r²SCAN predicts that a (0 0 1)-oriented surface of Hf-Zr-Cu compound HfZrCu₃ (Cmcm, #63) (8.4 Å thick film) has a γ_surf of 2.0 J m-2.
PBEsol+D3(BJ) predicts that the (010) surface of KCl2 (C2/m) (8.7 Å film) has an ionization potential of 6.0 eV.